First-principles data

| formula | symmetry | case | theory | remark | E<sub>f</sub> [eV] |
|---|---|---|---|---|---|
| Zr<sub>2</sub>O | P312 | neutral zirconium vacancy (V<sub>Zr</sub>) (site 1 of 2), 36-site supercell, μ_Zr at the Zr-rich limit | r²SCAN | - | 2.48 |
| LaRhZn<sub>11</sub> | P-1 | neutral zinc vacancy (V<sub>Zn</sub>) (next to 2 Rh and 8 Zn), 26-atom supercell, referenced to the pure elements | GGA-PBEsol | - | 1.45 |
| La<sub>2</sub>Au<sub>4</sub>Ga<sub>3</sub>Sb | P-4m2 | neutral lanthanum vacancy (V<sub>La</sub>), 30-atom supercell, referenced to the pure elements | GGA-PBEsol | - | 4.07 |
| HfFe<sub>6</sub>Ga<sub>6</sub> | Immm | neutral gallium vacancy (V<sub>Ga</sub>) (site 1 of 3), 26-atom supercell, referenced to the pure elements | PET-OMat-S (machine-learned potential) | - | 1.48 |
| Sn<sub>2</sub>HfF<sub>8</sub> | - | neutral tin vacancy (V<sub>Sn</sub>) in a sheet, 33-atom supercell, referenced to the pure elements | GGA-PBEsol | - | 2.68 |
| Nb<sub>2</sub>Mo<sub>4</sub>IrAl | Pm | neutral niobium vacancy (V<sub>Nb</sub>) (site 1 of 2), 32-atom supercell, referenced to the pure elements | PET-OMAD-S (machine-learned potential) | doubtful: the cell isn't fully relaxed | 3.47 |
| La<sub>2</sub>Pt<sub>3</sub>InGa<sub>4</sub> | P-4m2 | neutral platinum interstitial (Pt<sub>i</sub>), 30-atom supercell, referenced to the pure elements | GGA-PBEsol | - | 0.65 |
| Hf<sub>2</sub>NbAl | P4/mmm | neutral niobium vacancy (V<sub>Nb</sub>), 32-atom supercell, referenced to the pure elements | r²SCAN | - | 1.24 |
| Zr4CoCu3 | Pmm2 | neutral Zr vacancy (next to 7 Cu), 32-atom cell, from the pure elements | DFT-LDA | doubtful: it includes the strain energy of another functional's geometry | 3.44 |
| Ag<sub>2</sub>SnSb | P2<sub>1</sub>/m | neutral tin-on-silver antisite (Sn<sub>Ag</sub>) (site 2 of 2), 32-atom supercell, referenced to the pure elements | r²SCAN+SOC | doubtful: it includes the strain energy of another functional's geometry | 0.32 |
| AuAsS<sub>4</sub> | P-1 | neutral gold-on-sulfur antisite (Au<sub>S</sub>) (site 3 of 4), 36-atom supercell, referenced to the pure elements | r²SCAN+D3(BJ) | - | 1.32 |
| MgZrTa<sub>2</sub>O<sub>8</sub> | P2 | neutral oxygen vacancy (V<sub>O</sub>) (site 1 of 4), 24-atom supercell, referenced to the pure elements | r²SCAN+D3(BJ) | - | 7.13 |
| Ag<sub>3</sub>Zn<sub>3</sub>Al<sub>2</sub> | C2/m | neutral aluminum-on-silver antisite (Al<sub>Ag</sub>) (14-fold site), 32-atom supercell, referenced to the pure elements | MACE-MPA-0 (machine-learned potential) | - | 0.29 |
| CuAg₂PTe₄ | I-4 | neutral interstitial krypton atom, 32 atoms per supercell, pure elements as reference | r²SCAN+rVV10 | doubtful: it includes the strain energy of another functional's geometry | 1.81 |
| HgZn<sub>5</sub>S<sub>3</sub>Se<sub>3</sub> | Pm | neutral mercury-on-sulfur antisite (Hg<sub>S</sub>) (next to 4 Zn), 24-atom supercell, referenced to the pure elements | DFT-LDA | doubtful: it includes the strain energy of another functional's geometry | 3.75 |
| ordered CdS<sub>0.875</sub>Se<sub>0.125</sub> | Pmm2 | neutral cadmium vacancy (V<sub>Cd</sub>) (site 1 of 6), 32-atom supercell, referenced to the pure elements | vdW-DF3-opt2 | doubtful: it includes the strain energy of another functional's geometry | 3.68 |
| La2TaNbO8 | C2 | neutral Ta interstitial, 24-atom cell, from the pure elements | MACE-MPA-0+D3(BJ) (machine-learned potential) | - | 4.08 |
| PtSe | P42/m | neutral Pt vacancy (site 2 of 3), 32-atom cell, Pt-rich | GGA-PBEsol | - | 1.35 |
| Sr<sub>2</sub>Au<sub>6</sub>AgZn | C2/m | neutral strontium vacancy (V<sub>Sr</sub>), 30-atom supercell, referenced to the pure elements | GGA-PBEsol | - | 3.48 |
| Nb2PtPd9 | P4/mmm | neutral Nb vacancy, 24-atom cell, from the pure elements | r²SCAN | doubtful | 2.62 |
| ordered Sn<sub>0.1875</sub>Ge<sub>0.75</sub>Si<sub>0.0625</sub> | Pm | neutral germanium vacancy (V<sub>Ge</sub>) (site 3 of 12), 32-atom supercell, referenced to the pure elements | MACE-MPA-0 (machine-learned potential) | - | 0.95 |
| BaGa | R-3m | neutral barium interstitial (Ba<sub>i</sub>), 28-site supercell, μ_Ba at the Ba-rich limit | r²SCAN+rVV10 | - | 1.42 |
| LaRuGe<sub>3</sub> | I4mm | neutral germanium vacancy (V<sub>Ge</sub>) (5-fold site), 25-atom supercell, referenced to the pure elements | r²SCAN+D3(BJ)+SOC | doubtful: it includes the strain energy of another functional's geometry | 2.34 |
| In<sub>2</sub>Ga<sub>4</sub>P<sub>3</sub>As<sub>3</sub> | P-4m2 | neutral phosphorus interstitial (P<sub>i</sub>), 24-atom supercell, referenced to the pure elements | r²SCAN | - | 3.02 |